DFT results

We ran rev-vdW-DF2//r2SCAN+rVV10 on NH3 adsorbed on α-cristobalite SiO2(101) with 4.9 F per nm² (coverage 0.61 per nm², intact) (remark: not checked against measurements) and found that its E$_{ads}$ (negative for stable adsorption) is -0.28 eV.